First-principles data

gaseous RuF, name: ruthenium monofluoride | binary-encounter-Bethe (BEB) theory on G0W0 levels//ωB97X-D3(BJ) (remark: not checked against measurements) | electron-impact ionization rate coefficient (Maxwellian electrons, kT = 2 eV) 5.6e-16 m³/s | electron-impact ionization rate coefficient (Maxwellian electrons, kT = 3 eV) 3.3e-15 m³/s | electron-impact ionization rate coefficient (Maxwellian electrons, kT = 5 eV) 1.7e-14 m³/s | electron-impact ionization rate coefficient (Maxwellian electrons, kT = 10 eV) 6.9e-14 m³/s
gaseous BaMe2, name: dimethylbarium | binary-encounter-Bethe (BEB) theory on G0W0 levels//ωB97X-D3(BJ) (remark: not checked against measurements; too low, as an outer core shell is left out) | electron-impact ionization rate coefficient (Maxwellian electrons, kT = 2 eV) 2.5e-15 m³/s | electron-impact ionization rate coefficient (Maxwellian electrons, kT = 3 eV) 1.1e-14 m³/s | electron-impact ionization rate coefficient (Maxwellian electrons, kT = 5 eV) 4.4e-14 m³/s | electron-impact ionization rate coefficient (Maxwellian electrons, kT = 10 eV) 1.5e-13 m³/s
gaseous RuOBr2, name: dibromooxoruthenium | binary-encounter-Bethe (BEB) theory on G0W0 levels//ωB97X-D3(BJ) (remark: not checked against measurements; a ground state's spin is unsure) | electron-impact ionization rate coefficient (Maxwellian electrons, kT = 2 eV) 4.6e-16 m³/s | electron-impact ionization rate coefficient (Maxwellian electrons, kT = 3 eV) 3.8e-15 m³/s | electron-impact ionization rate coefficient (Maxwellian electrons, kT = 5 eV) 2.3e-14 m³/s | electron-impact ionization rate coefficient (Maxwellian electrons, kT = 10 eV) 1.1e-13 m³/s
gaseous Mo(CO)5(OH2), name: aquapentacarbonylmolybdenum | binary-encounter-Bethe (BEB) theory on G0W0 levels//ωB97X-D3(BJ) (remark: not checked against measurements) | electron-impact ionization rate coefficient (Maxwellian electrons, kT = 2 eV) 1.3e-15 m³/s | electron-impact ionization rate coefficient (Maxwellian electrons, kT = 3 eV) 7e-15 m³/s | electron-impact ionization rate coefficient (Maxwellian electrons, kT = 5 eV) 3.5e-14 m³/s | electron-impact ionization rate coefficient (Maxwellian electrons, kT = 10 eV) 1.6e-13 m³/s